Computed values

| formula | space group | system | method | remark | result |
|---|---|---|---|---|---|
| a shorted capacitor of polar (Pca21) Hf0.5Zr0.5O2 (001) between Mo(110) electrodes | - | 8 cation planes thick, ordered alloy, bcc Mo strained to fit the film, abrupt single-domain model, polarization counted from cubic fluorite, with Al in place of the metal of the electrode's first plane at its top interface, polarized away from the top interface | RPBE on r2SCAN+rVV10 geometries | not checked against measurements; an electrode reconstructed | out-of-plane electric field in the film (negative when opposite to the polarization) 1.1 MV/cm |
| In-Ga-O in the amorphous phase (In:Ga at. ratio 2:1) | - | O atom (of a hydroxyl; neighbours In at 2.24 Å (which has 5 O), In at 2.29 Å (6 O), In at 2.37 Å (6 O); H at 0.982 Å; 0.98 Å from the defect) at interstitial H (charge -1; as a hydroxyl; nearest metals In at 2.4 Å, In at 2.5 Å, In at 2.5 Å, In at 2.9 Å and Ga at 3.2 Å) | LAK on r2SCAN geometries | such values missed their lab check; a learned potential made the glass; it may ionize in a larger cell; metals trap two of the electrons, and in HSE06 such forms are almost never as stable as charge +1; includes a lasting rearrangement of the glass; the sign means little, as η is near 1 | C_Q (e²qQ/h) of ¹⁷O -4.89 MHz; η (EFG) 0.92 |
| amorphous multicomponent oxide with In, Ga and Zn cations in a mole ratio of 2:1:3 | - | O atom (of a hydroxyl; neighbours Zn at 2.10 Å (which has 4 O), In at 2.24 Å (6 O), In at 2.30 Å (6 O); H at 0.984 Å; 0.98 Å from the defect) at interstitial H (charge +1; as a hydroxyl; nearest metals Zn at 2.4 Å, Zn at 2.4 Å, In at 2.5 Å, In at 2.6 Å and In at 2.7 Å), broadened by 1 eV, energy scale aligned to the experimental peak of ZnO | r2SCAN with a full core hole | not checked against measurements; a learned potential made the glass | O K-edge σ_abs at peak 1 of 2 1.15 Mb; absolute height of the 2nd of 2 peaks in the oxygen K-edge absorption spectrum 1.13 Mb |
| Pca2₁ Hf0.5Zr0.5O2 with 6.25% La on cation sites and 3.12% H on anion sites | - | stress-free, single Hf15Zr15La2O62H2 special quasirandom structure, collective polarization reversal through the nonpolar tetragonal intermediate | r2SCAN+rVV10 | this method missed its lab check; real films switch at far lower fields | Ec (intrinsic, max. path slope, forward) 13.4 MV/cm; intrinsic Ec from the steepest slope of the path (backward) 8.3 MV/cm |
| Ga2O3 | R-3c | corundum-type structure, in tension along [2-1-10], other stresses relaxed | r²SCAN | past the first instability in r2SCAN | ε_trans (⊥ load, ⊥ [01-10]) at ε_axial = +11.6% -2.2 %; ε_trans (⊥ load, ⊥ [01-10]) at ε_axial = +12.1% -2.2 %; ε_trans (⊥ load, ⊥ [01-10]) at ε_axial = +12.5% -2.3 %; ε_trans (⊥ load, ⊥ [01-10]) at ε_axial = +13.1% -2.4 %; ε_trans (⊥ load, ⊥ [01-10]) at ε_axial = +13.8% -2.4 %; ε_trans (⊥ load, ⊥ [01-10]) at ε_axial = +15% -2.6 % |
| β-Si3N4(0001) functionalized with 6.0 NH2 and 6.0 NH per square nanometer | - | reaction N-H* + N-Zr(C5H5)(NMe2)2* → (N)2Zr(C5H5)(NMe2)* + HNMe2 (later ligand exchange; following N-H* + ZrCp(NMe2)3 → N-Zr(C5H5)(NMe2)2* + HNMe2; the grafted Zr is bonded to one NH of the surface), simulation cell of area 1.50 nm² | HSE06-D3(BJ)//r2SCAN+rVV10 | may be largely strain | theoretical thin-slab band gap including surface states after the reaction and removal of any gaseous product 4.25 eV; highest occupied orbital energy E_HOMO of the reacted slab (vacuum level at zero, any gaseous product desorbed) -5.11 eV; E_LUMO of the reacted slab vs. vacuum (any gas-phase product removed) -0.86 eV |
| WSi2 (tungsten silicide) | I4/mmm | vacancy on the tungsten sublattice next to an interstitial boron atom (V_W–B_i), in a hole beside the vacant site | PBEsol + defect scattering theory | not checked against measurements; only the initial slope, as a whole at.% may add far less | orientationally averaged specific residual resistivity (dilute limit) 318 μΩ cm per at.% |
| vacant As site close to the coherent, pseudomorphic In0.5Al0.5As/In0.5Ga0.5As(001) interface | - | 2.2 Å into In0.5Al0.5As from interface 1, local environment 2 Al + 2 In | HSE06 | one site in one model; one charge is only metastable; this method missed its lab check | vertical CTL from q = +1 to q = 0 with respect to the In0.5Ga0.5As VBM 1.21 eV; lattice relaxation energy following the vertical +1 → 0 transition 0.38 eV; vertical CTL from q = 0 to q = +1 with respect to the In0.5Ga0.5As VBM 0.44 eV; lattice relaxation energy following the vertical 0 → +1 transition 0.40 eV; mass-weighted distortion ΔQ (+1/0) 6.2 amu^½ Å |